DFT results

| Formula | Space group | Case | Theory | Remark | Result |
|---|---|---|---|---|---|
| the aqueous cleavage of the Ge-O bond of Ge(OH)3-OGe(OH)3 (a cluster model of GeO2) by OH⁻ | - | 6 further explicit waters, etchant at 1 mol/L, associative path | r2SCAN-D4/SMD//B3LYP-D4 | this method missed its lab check; the change with temperature is unreliable | log10 of the Eyring rate constant per bond (s⁻¹) at 80 °C and 1 M etchant 9.6 |
| (2×1) phase of H-covered Ge(001) | - | reaction BCl3(g) + H* → BCl2* + HCl(g) (exchange with a surface group; the two bonds swap partners) at a surface Sn atom next to Ge, 2.56 nm² cell | ωB97M-V//r2SCAN+rVV10 | not checked against measurements | barrier height referenced to the adsorbed state 1.69 eV; apparent activation energy (TS relative to the separated reactants) 1.34 eV; activation energy of the reverse reaction starting from the adsorbed products 1.02 eV; overall activation energy, largest rise from any state to a later one, with desorption included 1.69 eV |
| HfSiO4/Si(001) | - | O atom (bonded to 1 Si at 1.62 Å and 1 Hf at 1.94 Å with an angle of 178°; 2.1 Å from the defect's centre; 0.5 Å into the amorphous HfSiO4 from the interface) at an O vacancy (charge 0; 0.4 Å into the amorphous HfSiO4 from the interface) in a stack | r2SCAN ΔSCF on HSE06 geometries | atoms' shifts narrowly missed their lab check; one small model of the interface | O 1s core-level shift (CLS) referenced to the same atom in the defect-free cell -0.47 eV |
| gas-phase protolysis TaH3Cp2 + CH3OH → TaH2(CH3O)Cp2 + H2 | - | - | PW6B95-D3(BJ)//ωB97X-D3(BJ) | the same calculation in ωB97M-V missed its lab check on activation energies | enthalpy barrier at 298 K with respect to the free reactants on the singlet potential energy surface 113.5 kJ mol⁻¹ |
| aluminum nitride | - | Y atom occupying an Al lattice site next to a Ga atom occupying an Al lattice site, charge +1, spin 1/2, about C1 symmetry, nucleus: Y with 5 N at 2.14 to 2.85 Å, part of the defect, 2.2 Å from the atom with the most spin | HSE06 | - | spin density integrated over the atom's Voronoi cell 0.053 electrons; s contribution to the site's PAW-sphere spin magnetisation 0.002 electrons; l = 1 component of the spin population in the atom's PAW sphere 0.063 electrons; Nd↑ − Nd↓ in the atom's PAW sphere 0.067 electrons; Nf↑ − Nf↓ in the atom's PAW sphere 0.008 electrons |
| aqueous complexation reaction [Co(H2O)6]³⁺ + C5H7O2⁻ = [Co(C5H7O2)(H2O)4]²⁺ + 2 H2O | - | ligand, in any protonation state: acetylacetonate | LC-ωPBE-D3(BJ)/SMD//B3LYP-D4 with no outer waters | the same calculation in ωB97M-V/SMD missed its lab check; the method's mean absolute error on like measurements is 10.4 log units | common logarithm of the equilibrium binding constant at 25 °C 32.5 |
| gas-phase ion-pair formation e⁻ + YH(tBu)2 → YH(tBu)⁺ + tBu⁻ + e⁻ | - | - | B2GP-PLYP-D3(BJ)//ωB97X-D3(BJ) | not checked against measurements | thermochemical threshold at 0 K 8.05 eV |
| ditungsten carbide | P-31m, No. 162 | Sc impurity, rich limits set by the pure elements or spontaneous vacancies, ignoring other compounds | optB86b-vdW on r2SCAN geometries | the same calculation in r2SCAN missed its lab check | equilibrium Ea for W-vacancy-assisted diffusion from the ground-state site, W-rich 4.74 eV; equilibrium activation energy Q for diffusion via W vacancies in the C-rich limit, measured from its lowest-energy site 4.66 eV |
| dimethylamine adsorbed on clean TaC(100) | - | coverage 0.78 per nm², intact | vdW-DF2 | - | d_min(N_ads-Ta_surf) 2.49 Å |
| amorphous In-Ga-Zn oxide (In:Ga:Zn = 4:1:1) | - | hydroxyl's O at interstitial H (charge +1) | LAK on r2SCAN geometries | such values missed their lab check; a learned potential made the glass; some sites aren't minima in HSE06; some sites include a lasting rearrangement of the glass | average absolute ¹⁷O quadrupole coupling constant C_Q for the 6 sites where O is bonded to 2 In and 1 Zn 4.76 MHz; mean magnitude of the nuclear quadrupole coupling constant C_Q of ¹⁷O over the 11 sites bonded to 3 In 5.59 MHz |
| amorphous Ga-Zn oxide (Ga:Zn = 5:1) | - | O atom (bonded to 2 Ga and 1 Zn; 2.69 Å from the defect) at an O vacancy with one H 2.2 Å away (charge -1; as H on metal; the missing O was bonded to 2 Ga and 1 Zn; the metals nearest to the vacant site are Ga at 1.4 Å, Ga at 1.6 Å, Zn at 2.4 Å, Ga at 2.7 Å and Zn at 3.1 Å) | r2SCAN | such values missed their lab check; a learned potential made the glass; metals trap two of the electrons | ¹⁷O quadrupole coupling constant (C_Q) 5.48 MHz; EFG asymmetry parameter η 0.84 |
| HfO2/SiO2 on Si0.5Ge0.5(001) strained to Si | - | Si atom (bonded to 1 F at 1.61 Å, 2 Si at 2.37 to 2.44 Å and 1 Ge at 2.41 Å; bonded to the added F; 0.5 Å into the Si0.5Ge0.5 from the Si0.5Ge0.5/SiO2 interface at the channel's upper face) at a Si dangling bond (backed by two Si and one Ge) with added F (charge 0; 0.2 Å into the amorphous SiO2 from the Si0.5Ge0.5/SiO2 interface at the channel's upper face) in a stack | PBEsol ΔSCF on HSE06 geometries | atoms' shifts narrowly missed their lab check; one small model of the interface; the alloy is an ordered stand-in; the frozen core made Si's shifts 12% too large in test molecules | Si 2p core-level shift (CLS) referenced to the same atom in the defect-free cell 0.91 eV; Si 2p initial-state shift referenced to the same atom without the defect 0.80 eV; core-hole screening contribution to the Si 2p shift with respect to the same atom in the absence of the defect 0.11 eV |